Computed values

With LAK ΔSCF on r2SCAN geometries, we obtain for a Zn atom (with a share of the trapped electrons; neighbours O at 1.91 and 1.97 Å; nearest metal In at 2.63 Å; 1.79 Å from the defect) at an O vacancy (charge 0; the missing O was bonded to 1 In and 3 Zn; nearest metals Zn at 1.8 Å, In at 1.9 Å, Zn at 2.3 Å and Zn at 2.7 Å) in a-InGaZnO4 (low density, 5.24 g/cc) (remark: not checked against measurements; a learned potential made the glass) a core-level Zn 2p binding-energy shift (relative to its element's mean in the defect-free film) of 0.33 eV.